Task: estimate the r²SCAN+rVV10 result for polar orthorhombic (Pca21) HfO2 with Si on 6.25% of the cation sites ((111) film at +2% biaxial strain, one quasi-random Hf30Si2O64 cell, uniform polarization reversal with the polar and spacer layers swapping roles) (remark: this method missed its lab check; the polar phase is strongly distorted; another path to the same state is lower; real films switch at far lower fields).
Answer: intrinsic coercive field from the path's steepest slope (forward) 7.0 MV/cm and intrinsic coercive field from the path's steepest slope (backward) 9.8 MV/cm

Q: What does r²SCAN+rVV10 give for rhodium cluster (n = 2) on a bare InP(110) substrate (lowest-energy structure found, surface reactions included) (remark: this method missed its lab check; an atom lies within the surface; it reacts with the surface, and a lower structure may well be missing)?
A: The binding energy per atom against isolated adatoms (positive if bound) is 1.16 eV, the energy per atom relative to the bulk metal is 0.35 eV and the binding energy per atom against free atoms (positive if bound) is 5.43 eV.

Task: estimate the r²SCAN on r²SCAN+rVV10 geometries result for intact adsorbed PH3 on O-covered Mo(110) (0.50 ML, threefold sites, 2×1) (adsorbate coverage of 0.89 per nm²).
Answer: work function with the adsorbate 4.50 eV

Task: estimate the HSE06 on r²SCAN geometries result for an O atom (bonded to 1 Ga and 2 Zn; 3.67 Å from the defect) at interstitial H (charge -1; as H on metal; nearest metals In at 1.7 Å, Ga at 2.7 Å, Zn at 3.0 Å, Zn at 3.3 Å and Ga at 3.5 Å) in amorphous InGaZnO4 of low density (5.24 g/cm³) (remark: such values missed their lab check; a learned potential made the glass; usually not the lowest form at this charge).
Answer: quadrupole coupling C_Q of ¹⁷O -4.52 MHz

Q: What does r²SCAN+rVV10 give for TiI4 adsorbed on dimerized Si(100)-(2×1) surface saturated with one H atom per dimer atom (A = 1.18 nm² per cell)?
A: The shortest distance from the molecule's Ti to the surface's H is 3.22 Å.

Q: What does optB88-vdW//r²SCAN+rVV10 give for the reaction Si-H* + Hf(NMe2)4 → Si-NMe2* + HfH(NMe2)3 (Hf(NMe2)4 = tetrakis(dimethylamido)hafnium) on H-passivated 4H-SiC(0001) with one H atom per top-layer Si (A = 0.98 nm² per cell) (remark: r2SCAN+rVV10 missed its lab check on barriers; on the hexagonally stacked one of this polytype's two terraces)?
A: The activation barrier (from the adsorbed state) is 2.10 eV and the transition-state energy (relative to the separated reactants) is 1.27 eV.

Q: What does ωB97X-D3(BJ) give for gaseous GaH(NH3)⁻ (doublet, in loosely held pieces, anion of: amminehydridogallium) (remark: the ion is at best metastable)?
A: The shortest Ga-H distance is 1.719 Å and the Ga-N distance is 3.194 Å.

Q: What does r²SCAN give for an O atom (bonded to 3 In; 3.63 Å from the defect) at interstitial H (charge -1; as a hydroxyl; nearest metals Ga at 2.3 Å, Ga at 2.8 Å, In at 2.9 Å, Zn at 2.9 Å and In at 3.3 Å) in In-Ga-Zn oxide (amorphous, 2:2:1 metal atomic ratio) (remark: such values missed their lab check; a learned potential made the glass; metals trap two of the electrons, and in HSE06 such forms are almost never as stable as charge +1; includes a lasting rearrangement of the glass)?
A: The quadrupole coupling C_Q of ¹⁷O is 3.92 MHz and the field-gradient asymmetry η is 0.17.

Task: estimate the r²SCAN result for substitutional F at the O site in a-InGaZnO with In:Ga:Zn = 2:1:1 (EF at the CB minimum, chemical potentials set to half the F2 and O2 energies, oxygen site previously 1.84 Å from Ga, 1.86 Å from Zn and 2.14 Å from In) (remark: a learned potential made the glass; not checked against measurements; one site in one model; in a larger cell the conduction band may take its electrons; includes a lasting rearrangement of the glass).
Answer: formation energy (charge -1) 0.64 eV

Task: estimate the r²SCAN ΔSCF on r²SCAN+rVV10 geometries result for a C atom (bonded to 3 H and C) of intact adsorbed C2H6 on bare C54-TiSi2(001) (coverage 0.64 per nm²) (remark: not checked against measurements; the thin slab distorts; the surface is metastable, as it has a lower form).
Answer: core-level C 1s binding-energy shift (relative to C bonded to 3 H and C in gaseous C2H6, after adding the adsorbate-free surface's work function) -1.39 eV, initial-state part of the C 1s shift (relative to C bonded to 3 H and C in gaseous C2H6, after adding the adsorbate-free surface's work function) 0.63 eV and final-state (screening) part of the C 1s shift (relative to C bonded to 3 H and C in gaseous C2H6, after adding the adsorbate-free surface's work function) -2.02 eV

Task: estimate the binary-encounter-Bethe (BEB) theory on Hartree-Fock orbitals with an ωB97M-V threshold result for gaseous F2 (name: fluorine).
Answer: peak total electron-impact ionization cross section 2.42 Å²

Task: estimate the scalar-relativistic LDA result for a free pair of neutral zinc and lutetium atoms (lowest state found, E(AB) − E(A) − E(B)) (remark: not checked against measurements).
Answer: interaction energy (2.4 Å apart) -0.257 eV, interaction energy (2.6 Å apart) -0.609 eV and interaction energy (2.8 Å apart) -0.709 eV